Calculated properties

According to r2SCAN meta-GGA, AgBiCuF6 (C2/c) has a splitting between the top valence band and the next same-spin band of 0.13 eV. According to r²SCAN+rVV10, C10H16N2O9S3 (P-1) has a d_NN(C–H) of 1.08 Å, a d_NN(C–O) of 1.21 Å, a d_NN(C–N) of 1.36 Å, a d_NN(O–S) of 1.44 Å and a minimum C–C interatomic distance of 1.52 Å. According to r²SCAN+rVV10, C11H14ClNO (P-1) has an effective mass of electrons of 4.00 m_0. At the r²SCAN+rVV10 level, AgP15 (P-1) shows an incompressibility of 31 GPa. At the r2SCAN meta-GGA level, Ta5CrFe4 (P4/mmm) shows a ΔE_f of 0.0 eV/atom. At the r2SCAN meta-GGA level, BSe5Y6 (C2/m) shows a ΔE_f of -1.9 eV/atom. According to HSE06 hybrid DFT, C5H8N2O (P-1) has a calculated direct gap E_g^dir of 6.52 eV and a calculated band gap with SOC of 6.50 eV. According to r2SCAN meta-GGA, AgAu2Sn3 (Pnma) has a mean atoms-in-molecules (AIM) charge on Ag of -0.11 e, a mean atoms-in-molecules (AIM) charge on Au of -0.80 e and a mean atoms-in-molecules (AIM) charge on Sn of 0.57 e. According to r2SCAN meta-GGA, As2GaS3Sc6 (C2/m) has a ΔE_f of -1.7 eV/atom. At the r2SCAN meta-GGA level, Ti2AgC (P63/mmc) shows a bare plasma frequency ω_pl of 3.01 eV, an RMS Fermi velocity of 2.81 ×10⁵ m/s, a ρ_0 × λ of 17.0 ×10⁻¹⁶ Ω m², a min. plasma freq. of 2.51 eV, an ω_p,max of 3.22 eV and a product of bulk resistivity and mean free path (ρ_0λ) along the optimal axis of 14.8 ×10⁻¹⁶ Ω m². At the r²SCAN+U+rVV10 shifted to the HSE06 gap level, Cl6CsTiZn (C2) shows a RI at 589 nm (27° from the c axis) of 1.74, an index of refraction at 589 nm along a principal axis tilted 33° from a of 1.76 and a refractive index at 589 nm for light polarized at 18° to b of 1.76. At the HSE06 hybrid DFT level, BrSe2U (Cmcm) shows a calculated bandgap of 0.0 eV. According to r²SCAN+U+rVV10, Br6InSnV (P312) has a principal component of the electric field gradient at the indium site of -1.04 ×10²¹ V/m², a (V_xx − V_yy)/V_zz at the In site of 0.01, an absolute value of the nuclear quadrupole coupling constant of indium of 19.5 MHz, a max. NQR freq. (In) of 3.24 MHz, a principal component of the electric field gradient at the tin site of 1.99 ×10²¹ V/m² and a (V_xx − V_yy)/V_zz at the Sn site of 0.01. At the r2SCAN meta-GGA level, Ba2ClF7Zn2 (P21/m) shows a mean Bader atomic volume of barium of 23.7 Å^3, a mean Bader atomic volume of zinc of 8.7 Å^3, a mean Bader atomic volume of chlorine of 27.4 Å^3 and a mean Bader atomic volume of fluorine of 13.9 Å^3. At the r2SCAN meta-GGA level, Al14V (P42/mnm) shows a reflectivity (450 nm) of 81 %, a reflectivity (550 nm) of 78 %, a reflectivity (633 nm) of 78 % and a reflectivity (650 nm) of 77 %. According to r2SCAN meta-GGA, In2PdYb (Cmcm) has a per-atom electron population of the occupied Yb(5d) states of 1.7, an ytterbium 5d band centre (filled states only, Fermi level at zero) of -3.38 eV, a per-atom electron population of the occupied Yb(4f) states of 13.8, an ytterbium 4f band centre (filled states only, Fermi level at zero) of -0.27 eV, a per-atom electron population of the occupied Pd(4d) states of 9.3 and a palladium 4d band centre (filled states only, Fermi level at zero) of -3.38 eV. At the r2SCAN meta-GGA level, GaLaNi2 (R-3m) shows a density of electronic states at ε_F of 0.69 per eV per atom. According to r²SCAN+U, YFe2CmO6 (Pmc21) has a magnitude of the Fe spin magnetic moment with spin-orbit coupling of 3.92 μ_B and a Cm spin moment magnitude (with SOC) of 6.17 μ_B. According to r2SCAN meta-GGA, AlGd2 (Pnma) has a calculated bandgap of 0.0 eV. At the r2SCAN meta-GGA level, AlCu7La2Zn2 (P2/m) shows an Im ε_inter at ħω = 3 eV of 9.9 and an Im ε_inter at ħω = 5 eV of 8.2. At the r²SCAN+rVV10 level, C10H10Na2O8S2 (P21/c) shows a B/G ratio of 1.32, a longitudinal elastic wave velocity (v_l) of 3.65 km/s, a transverse acoustic velocity of 2.24 km/s, a mean sound speed of 2.47 km/s, a Debye characteristic temperature of 339 K and a κ_L,min of 0.96 W m-1 K-1. At the r2SCAN meta-GGA level, Sr2IrPd3Ge4 (P-4m2) shows an incompressibility of 98 GPa. At the r2SCAN meta-GGA level, PtSn3Sr2 (Fmmm) shows an abs. cross section per particle volume (small sphere in water, 400–700 nm) of 15 μm²/μm³ and an abs. cross section per particle volume (small sphere in water, 700–1350 nm) of 6.5 μm²/μm³. At the r2SCAN meta-GGA level, CoZn (P4/mmm) shows a total magnetic moment per atom of 0.0 μ_B/atom.